ordered Mg0.4Cd0.6Te (Imm2, orthorhombic), (1 0 0) face, film 4.6 angstroms in thickness; HSE06 hybrid DFT; surface energy 0.2 J/m²
KIrS2 (R-3m, rhombohedral), (11-20) face, film 3.7 angstroms in thickness; MACE-MPA-0 (machine-learned potential); surface energy 0.5 J/m²
MoPd5 (Cmmm, orthorhombic), (0 1 0) face, film 5.8 angstroms in thickness; PET-MAD-S 1.6 (machine-learned potential); surface energy 1.5 J/m²
monoclinic WP2, (0 1 0) face, film 7.9 angstroms in thickness; SOGGA (remark: doubtful: it includes the strain energy of another functional's geometry); surface energy 2.2 J/m²
InGaTe3 (Cc, monoclinic), (0 1 0) face, film 6.4 angstroms in thickness; r2SCAN meta-GGA; surface energy 0.3 J/m²
FePdNi4 (C2/m, monoclinic), (1 0 0) face, film 15.1 angstroms in thickness; HSEsol (remark: doubtful: it includes the strain energy of another functional's geometry); surface energy 2.1 J/m²
Li2O (Pnma, orthorhombic), (0 0 1) face, film 8.7 angstroms in thickness; r2SCAN meta-GGA; surface energy 0.7 J/m²
CrFe2Rh3 (Cmmm, orthorhombic), (0 1 0) face, film 16.8 angstroms in thickness; PET-OMat-S (machine-learned potential); surface energy 2.3 J/m²
Zn3In (Cmcm, orthorhombic), (0 0 1) face, film 8.4 angstroms in thickness; PET-OMat-S (machine-learned potential); surface energy 0.5 J/m²
Ba2CoN2 (I4/mmm, tetragonal), (0 0 1) face, film 6.3 angstroms in thickness; SevenNet-0 (machine-learned potential); surface energy 0.2 J/m²
MnCoGe (P63/mmc), (10-10) surface, 3.5 Å film; HSE06 hybrid DFT (remark: doubtful: it includes the strain energy of another functional's geometry); surface energy 1.3 J/m²
LaPtPdIn (R3m, rhombohedral), (11-20) face, film 4.6 angstroms in thickness; r2SCAN meta-GGA; surface energy 1.1 J/m²
CeO (Fm-3m), (001) surface, 9.8 Å film; DFT-LDA (remark: doubtful: it includes the strain energy of another functional's geometry); surface energy 1.4 J/m²
Au6CuAl2 (Fmmm), (001) surface, 12.4 Å film; DFT (PBEsol); surface energy 1.2 J/m²
Ni2Ge3O8 (C2/m, monoclinic), (1 1 0) face, film 9.8 angstroms in thickness; r2SCAN meta-GGA; surface energy 1.4 J/m²
PbF3 (Fm-3m, cubic), (0 0 1) face, film 9.0 angstroms in thickness; DFT (PBEsol); surface energy 0.2 J/m²
ScCuSnS3 (Cmc2_1, orthorhombic), (1 1 0) face, film 10.8 angstroms in thickness; TM (remark: doubtful: it includes the strain energy of another functional's geometry); surface energy 0.6 J/m²
CoPtGe4 (R-3m, rhombohedral), (11-20) face, film 4.1 angstroms in thickness; BEEF-vdW (remark: doubtful: it includes the strain energy of another functional's geometry); surface energy 0.8 J/m²
Mg2RuH6 (Fm-3m), (111) surface, 7.6 Å film; HSE06 hybrid DFT; surface energy 0.5 J/m²
ordered Mg1.5Zn4.5Al (Immm, orthorhombic), (0 0 1) face, film 11.7 angstroms in thickness; HSE06 hybrid DFT (remark: doubtful: it includes the strain energy of another functional's geometry); surface energy 0.8 J/m²
Fe3Al2 (Fdd2, orthorhombic), (0 1 0) face, film 6.1 angstroms in thickness; MACE-MPA-0 (machine-learned potential) (remark: doubtful: the cells may differ in a second way, such as a distortion that only some of them made, so their differences needn't come from the stated change); surface energy 1.8 J/m²
Sr2NiCuP2 (P-6m2, hexagonal), (11-20) face, film 5.9 angstroms in thickness; HSE06 hybrid DFT (remark: doubtful: it includes the strain energy of another functional's geometry); surface energy 1.0 J/m²
BaNiAuP (P4/nmm, tetragonal), (1 0 0) face, film 3.9 angstroms in thickness; r2SCAN meta-GGA; surface energy 0.7 J/m²
TiRh2 (Pnma, orthorhombic), (0 0 1) face, film 15.6 angstroms in thickness; PET-MAD-S 1.6 (machine-learned potential); surface energy 2.4 J/m²
Ca2Ta2O7 (C2/m, monoclinic), (1 1 0) face, film 10.9 angstroms in thickness; HSE06 hybrid DFT; surface energy 0.8 J/m²
Ag (Fm-3m, cubic), (3 1 1) face, film 12.2 angstroms in thickness; PET-OMat-S (machine-learned potential); surface energy 0.8 J/m² [measured: Ag (Fm-3m): mean surface energy = 1.14 J/m²]
SrAu3Si2 (C2/m, monoclinic), (1 0 0) face, film 21.9 angstroms in thickness; HSE06 hybrid DFT (remark: doubtful: it includes the strain energy of another functional's geometry); surface energy 0.8 J/m²
Pd5Ag2 (C2/c, monoclinic), (0 0 1) face, film 7.1 angstroms in thickness; rev-vdW-DF2 (remark: doubtful: it includes the strain energy of another functional's geometry); surface energy 1.8 J/m²
InGa4P4As (R3m, rhombohedral), (11-20) face, film 5.9 angstroms in thickness; DFT (PBEsol); surface energy 0.8 J/m²
Ti2FeIn (P4/mmm, tetragonal), (1 1 0) face, film 8.2 angstroms in thickness; r2SCAN meta-GGA; surface energy 1.6 J/m²
Pt3Sb2 (Ibam, orthorhombic), (0 1 0) face, film 11.0 angstroms in thickness; PET-MAD-S 1.6 (machine-learned potential); surface energy 0.7 J/m²
KTl2Br3 (Immm, orthorhombic), (0 1 0) face, film 6.5 angstroms in thickness; HSE06 hybrid DFT; surface energy 0.1 J/m²